K$_2$AgCoH$_6$ (space group P-3m1) by HSE06 hybrid DFT -> electron effective mass 0.70 m_0
Ta$_2$MoMn (space group P4/mmm), Nb-on-Ta substitution, sublattice concentration 1/16 by N12 (remark: doubtful: it includes the strain energy of another functional's geometry) -> ΔE$_{sub}$ 0.2 eV
Ti$_3$SnO$_8$ (space group P2), F-on-O substitution (site 2 of 4), sublattice concentration 1/32 by HSE06 hybrid DFT -> ΔE$_{sub}$ 0.1 eV
Mo2RhNi (space group I4/mmm), (100) surface, 3.7 Å film by DFT-LDA (remark: doubtful: it includes the strain energy of another functional's geometry) -> E$_{surf}$ 2.9 J/m^2
Hf4NbVGe4 (space group P4/m) by HSE06 hybrid DFT -> theoretical band gap E$_g$ 0.0 eV
MnPt$_8$ (space group I4/mmm) by PET-OMat-S (machine-learned potential) -> mean atomic volume 15 Å3/atom
CuAl11 (space group C2/m), (100) surface, 21.7 Å film by N12 -> theoretical band gap E$_g$ 0.0 eV
SrScP (space group P4/nmm), (100) surface, 16.6 Å film by HSE03 -> theoretical band gap E$_g$ 0.0 eV
ordered GaTe$_{0.25}$S$_{0.75}$ (space group P3m1), neutral Te-on-S antisite defect (site 1 of 3), supercell of 32 atoms by HSE06+D3(BJ) -> theoretical maximum gap around the Fermi energy 0.994 eV, theoretical E$_{gap}$ (HOMO-LUMO) 0.994 eV
(110)-oriented Ti$_2$Cr$_2$C$_3$ surface (space group C2/m), 11.3 Å thin film by r2SCAN meta-GGA -> density of states within about 0.2 eV of the Fermi energy 0.587 states/eV per atom
Sc4Zr5 (space group I4/mmm) by PET-OMAD-S (machine-learned potential) -> C$_{44}$ 40.87 GPa, Poisson's ratio (Voigt–Reuss–Hill average) 0.323, longitudinal wave speed c$_L$ in a polycrystal 4.396 km s⁻¹, polycrystalline shear wave velocity 2.248 km s⁻¹, elastic-constant Debye temperature T$_D$ 264.9 K
(110)-oriented Zr$_3$GeO surface (space group Cmcm), 10.1 Å thin film by HSE06 hybrid DFT -> E$_{vac}$ − E$_F$ 3.6 eV
(100)-oriented ScPd$_7$Ga$_2$ surface (space group I4/mmm), 8.0 Å thin film by r2SCAN meta-GGA -> E$_{vac}$ − E$_F$ 4.4 eV
Cd$_6$Se$_5$Te (space group Pm), Zn-on-Cd substitution (site 5 of 6), sublattice concentration 1/12 by PBEsol0 -> theoretical maximum gap around the Fermi energy 1.723 eV, theoretical E$_{gap}$ (HOMO-LUMO) 1.723 eV
La4Y4Sc (space group I4/mmm) by PET-MAD-S 1.6 (machine-learned potential) -> VRH shear modulus G 10.50 GPa, Hill-averaged Young's modulus 28.45 GPa, C$_{11}$ 56.24 GPa, C$_{12}$ 13.15 GPa, C$_{13}$ 28.52 GPa, C$_{33}$ 39.74 GPa
B20 PdAl, vanadium-on-Pd substitution, doped with 3.12% vanadium by MS0 -> spin polarization P close to the Fermi level 4.96 %, total spin magnetic moment of the cell 3.096 μB, max. atomic spin moment m$_s$ 2.355 μB
NbW3S6Se2 (space group Imm2) by GFN1-xTB (tight binding) -> density of states within about 0.4 eV of the Fermi energy 0.434 states/eV per atom
(11-20)-oriented BaGaSnH surface (space group P3m1), 9.0 Å thin film by r2SCAN meta-GGA -> slab thickness d between the centres of the outermost atoms 9.024 angstrom, minimum distance between any two atoms 1.623 angstrom
(100)-oriented IrIn surface (space group C2/m), 12.0 Å thin film by DFT-LDA -> E$_{vac}$ − E$_F$ 4.2 eV
(10-10)-oriented AuCu$_2$Sn$_3$ surface (space group P-3m1), 3.6 Å thin film by HSE12s -> E$_{vac}$ − E$_F$ 4.5 eV
pyrite-type PbO2 (space group Pa-3), Zn substituting for Pb, 12.5% Zn by MS0 -> total spin magnetic moment of the cell 2.074 μB, max. atomic spin moment m$_s$ 0.243 μB
MoW$_2$O$_8$ (space group Amm2), Nb-on-W substitution (7-fold site), sublattice concentration 1/6 by r2SCAN+D3(BJ) -> density of states within about 0.4 eV of the Fermi energy 0.215 states/eV per atom
(100)-oriented MoPt$_4$ surface (space group I4/m), 12.4 Å thin film by HISS -> density of states within about 0.2 eV of the Fermi energy 0.474 states/eV per atom
Li$_2$TeI$_6$, neutral Li-on-Te antisite defect in a sheet, supercell of 63 atoms by DFT (PBEsol) -> thickness between the outermost atoms 3.639 angstrom, mean radial displacement of the defect's first coordination shell (positive outward) -0.065 angstrom, maximum atomic displacement in the host lattice 0.261 angstrom